DFT results

1. C<sub>12</sub>H<sub>10</sub>CuN<sub>2</sub>O<sub>8</sub> (space group P-1): r2SCAN+rVV10 shifted to the HSE06 gap threshold energy for direct absorption of 1 per micrometer 3.17 eV, calculated excess of the optical onset over the energy gap 0.21 eV, threshold energy for direct absorption of 10 per micrometer 3.57 eV, α at 589 nm (direct transitions only) 0.00 per μm, ideal solar conversion efficiency of a 0.5 micron thick PV cell without phonon-assisted absorption 2.2 %
2. RbBiCl<sub>14</sub> (space group P1): r2SCAN+rVV10 shifted to the HSE06 gap threshold energy for direct absorption of 1 per micrometer 3.77 eV, calculated excess of the optical onset over the energy gap 0.05 eV, threshold energy for direct absorption of 10 per micrometer 4.01 eV, α at 589 nm (direct transitions only) 0.00 per μm, ideal solar conversion efficiency of a 0.5 micron thick PV cell without phonon-assisted absorption 0.4 %
3. Cd<sub>3</sub>Ga<sub>2</sub>Cl<sub>8</sub> (space group C2/m): r2SCAN+rVV10 shifted to the HSE06 gap threshold energy for direct absorption of 1 per micrometer 4.06 eV, calculated excess of the optical onset over the energy gap 0.49 eV, threshold energy for direct absorption of 10 per micrometer 4.23 eV, α at 589 nm (direct transitions only) 0.00 per μm, ideal solar conversion efficiency of a 0.5 micron thick PV cell without phonon-assisted absorption 0.0 %
4. barium orthotellurate (space group P2<sub>1</sub>/c): r2SCAN shifted to the HSE06 gap threshold energy for direct absorption of 1 per micrometer 5.69 eV, calculated excess of the optical onset over the energy gap 0.50 eV, threshold energy for direct absorption of 10 per micrometer 6.29 eV, α at 589 nm (direct transitions only) 0.00 per μm, ideal solar conversion efficiency of a 0.5 micron thick PV cell without phonon-assisted absorption 0.0 %
5. C17H18O (space group P-1): r2SCAN+rVV10 shifted to the HSE06 gap threshold energy for direct absorption of 1 per micrometer 4.61 eV, calculated excess of the optical onset over the energy gap 0.05 eV, threshold energy for direct absorption of 10 per micrometer 4.61 eV, α at 589 nm (direct transitions only) 0.00 per μm, ideal solar conversion efficiency of a 0.5 micron thick PV cell without phonon-assisted absorption 0.0 %
6. Li2NiP2O7 (space group P21): r2SCAN+U shifted to the HSE06 gap threshold energy for direct absorption of 1 per micrometer 5.94 eV, calculated excess of the optical onset over the energy gap 0.06 eV, threshold energy for direct absorption of 10 per micrometer 6.52 eV, α at 589 nm (direct transitions only) 0.00 per μm, ideal solar conversion efficiency of a 0.5 micron thick PV cell without phonon-assisted absorption 0.0 %
7. PbCo(SO<sub>4</sub>)<sub>2</sub> (space group C2/m): r2SCAN+U shifted to the HSE06 gap threshold energy for direct absorption of 1 per micrometer 5.72 eV, calculated excess of the optical onset over the energy gap 0.92 eV, threshold energy for direct absorption of 10 per micrometer 6.44 eV, α at 589 nm (direct transitions only) 0.00 per μm, ideal solar conversion efficiency of a 0.5 micron thick PV cell without phonon-assisted absorption 0.0 %
8. Ba<sub>2</sub>BiAlS<sub>5</sub> (space group Pnma): r2SCAN+rVV10 shifted to the HSE06 gap threshold energy for direct absorption of 1 per micrometer 3.63 eV, calculated excess of the optical onset over the energy gap 0.31 eV, threshold energy for direct absorption of 10 per micrometer 3.78 eV, α at 589 nm (direct transitions only) 0.00 per μm, ideal solar conversion efficiency of a 0.5 micron thick PV cell without phonon-assisted absorption 0.8 %
9. Pr2Mo4O15 (space group P-1): r2SCAN shifted to the HSE06 gap (remark: 4f levels left out) threshold energy for direct absorption of 1 per micrometer 4.48 eV, calculated excess of the optical onset over the energy gap 0.07 eV, threshold energy for direct absorption of 10 per micrometer 5.10 eV, α at 589 nm (direct transitions only) 0.00 per μm, ideal solar conversion efficiency of a 0.5 micron thick PV cell without phonon-assisted absorption 0.0 %
10. InVF6 (space group P-31c): r2SCAN+U shifted to the HSE06 gap threshold energy for direct absorption of 1 per micrometer 5.25 eV, calculated excess of the optical onset over the energy gap 1.55 eV, threshold energy for direct absorption of 10 per micrometer 7.23 eV, α at 589 nm (direct transitions only) 0.00 per μm, ideal solar conversion efficiency of a 0.5 micron thick PV cell without phonon-assisted absorption 0.1 %
11. K<sub>3</sub>AcU<sub>2</sub>O<sub>9</sub> (space group P-3m1): r2SCAN shifted to the HSE06 gap + SOC threshold energy for direct absorption of 1 per micrometer 3.89 eV, calculated excess of the optical onset over the energy gap 0.78 eV, threshold energy for direct absorption of 10 per micrometer 4.65 eV, α at 589 nm (direct transitions only) 0.00 per μm, ideal solar conversion efficiency of a 0.5 micron thick PV cell without phonon-assisted absorption 0.7 %
12. Gd<sub>2</sub>W<sub>2</sub>O<sub>9</sub> (space group P2<sub>1</sub>/c): r2SCAN shifted to the HSE06 gap threshold energy for direct absorption of 1 per micrometer 4.75 eV, calculated excess of the optical onset over the energy gap 0.01 eV, threshold energy for direct absorption of 10 per micrometer 4.83 eV, α at 589 nm (direct transitions only) 0.00 per μm, ideal solar conversion efficiency of a 0.5 micron thick PV cell without phonon-assisted absorption 0.0 %
13. Cu<sub>4</sub>W<sub>3</sub>MoO<sub>16</sub> (space group P1): r2SCAN shifted to the HSE06 gap threshold energy for direct absorption of 1 per micrometer 3.48 eV, calculated excess of the optical onset over the energy gap 0.08 eV, threshold energy for direct absorption of 10 per micrometer 3.80 eV, α at 589 nm (direct transitions only) 0.00 per μm, ideal solar conversion efficiency of a 0.5 micron thick PV cell without phonon-assisted absorption 1.3 %
14. Cs<sub>3</sub>Cu<sub>5</sub>O<sub>4</sub> (space group P2<sub>1</sub>/c): r2SCAN shifted to the HSE06 gap threshold energy for direct absorption of 1 per micrometer 3.32 eV, calculated excess of the optical onset over the energy gap 0.22 eV, threshold energy for direct absorption of 10 per micrometer 3.63 eV, α at 589 nm (direct transitions only) 0.00 per μm, ideal solar conversion efficiency of a 0.5 micron thick PV cell without phonon-assisted absorption 2.1 %
15. KLaMgS<sub>3</sub> (space group Pnma): r2SCAN+rVV10 shifted to the HSE06 gap threshold energy for direct absorption of 1 per micrometer 3.83 eV, calculated excess of the optical onset over the energy gap 0.23 eV, threshold energy for direct absorption of 10 per micrometer 4.26 eV, α at 589 nm (direct transitions only) 0.00 per μm, ideal solar conversion efficiency of a 0.5 micron thick PV cell without phonon-assisted absorption 0.2 %
16. C8H19ClGaN (space group P-1): r2SCAN+rVV10 shifted to the HSE06 gap threshold energy for direct absorption of 1 per micrometer 6.22 eV, calculated excess of the optical onset over the energy gap 0.25 eV, threshold energy for direct absorption of 10 per micrometer 6.32 eV, α at 589 nm (direct transitions only) 0.00 per μm, ideal solar conversion efficiency of a 0.5 micron thick PV cell without phonon-assisted absorption 0.0 %
17. Cs<sub>2</sub>NaCoO<sub>4</sub> (space group P2<sub>1</sub>/m): r2SCAN+U shifted to the HSE06 gap threshold energy for direct absorption of 1 per micrometer 2.96 eV, calculated excess of the optical onset over the energy gap 0.04 eV, threshold energy for direct absorption of 10 per micrometer 3.06 eV, α at 589 nm (direct transitions only) 0.00 per μm, ideal solar conversion efficiency of a 0.5 micron thick PV cell without phonon-assisted absorption 4.8 %
18. C<sub>6</sub>H<sub>16</sub>N<sub>2</sub>O<sub>6</sub> (space group P2<sub>1</sub>): r2SCAN+rVV10 shifted to the HSE06 gap threshold energy for direct absorption of 1 per micrometer 6.27 eV, calculated excess of the optical onset over the energy gap 0.79 eV, threshold energy for direct absorption of 10 per micrometer 6.75 eV, α at 589 nm (direct transitions only) 0.00 per μm, ideal solar conversion efficiency of a 0.5 micron thick PV cell without phonon-assisted absorption 0.0 %
19. C<sub>11</sub>H<sub>16</sub>N<sub>2</sub>O<sub>2</sub>S (space group P-1): r2SCAN+rVV10 shifted to the HSE06 gap threshold energy for direct absorption of 1 per micrometer 4.36 eV, calculated excess of the optical onset over the energy gap 0.08 eV, threshold energy for direct absorption of 10 per micrometer 4.49 eV, α at 589 nm (direct transitions only) 0.00 per μm, ideal solar conversion efficiency of a 0.5 micron thick PV cell without phonon-assisted absorption 0.0 %
20. Ba4Zr3O10 (space group I4/mmm): r2SCAN shifted to the HSE06 gap threshold energy for direct absorption of 1 per micrometer 5.16 eV, calculated excess of the optical onset over the energy gap 0.47 eV, threshold energy for direct absorption of 10 per micrometer 5.62 eV, α at 589 nm (direct transitions only) 0.00 per μm, ideal solar conversion efficiency of a 0.5 micron thick PV cell without phonon-assisted absorption 0.0 %
21. Li<sub>4</sub>FeSiO<sub>6</sub> (space group C2): r2SCAN+U shifted to the HSE06 gap threshold energy for direct absorption of 1 per micrometer 3.55 eV, calculated excess of the optical onset over the energy gap 0.14 eV, threshold energy for direct absorption of 10 per micrometer 4.09 eV, α at 589 nm (direct transitions only) 0.00 per μm, ideal solar conversion efficiency of a 0.5 micron thick PV cell without phonon-assisted absorption 1.1 %
22. Ca<sub>2</sub>TiSnSi<sub>2</sub>O<sub>10</sub> (space group P-1): r2SCAN shifted to the HSE06 gap threshold energy for direct absorption of 1 per micrometer 5.23 eV, calculated excess of the optical onset over the energy gap 0.19 eV, threshold energy for direct absorption of 10 per micrometer 5.49 eV, α at 589 nm (direct transitions only) 0.00 per μm, ideal solar conversion efficiency of a 0.5 micron thick PV cell without phonon-assisted absorption 0.0 %
23. C<sub>6</sub>H<sub>11</sub>N<sub>7</sub>O<sub>4</sub> (space group P-1): r2SCAN+rVV10 shifted to the HSE06 gap threshold energy for direct absorption of 1 per micrometer 3.83 eV, calculated excess of the optical onset over the energy gap 0.12 eV, threshold energy for direct absorption of 10 per micrometer 4.33 eV, α at 589 nm (direct transitions only) 0.00 per μm, ideal solar conversion efficiency of a 0.5 micron thick PV cell without phonon-assisted absorption 0.1 %
24. C6H6AgN3O5 (space group P-1): r2SCAN+rVV10 shifted to the HSE06 gap threshold energy for direct absorption of 1 per micrometer 3.65 eV, calculated excess of the optical onset over the energy gap 0.51 eV, threshold energy for direct absorption of 10 per micrometer 4.37 eV, α at 589 nm (direct transitions only) 0.00 per μm, ideal solar conversion efficiency of a 0.5 micron thick PV cell without phonon-assisted absorption 0.9 %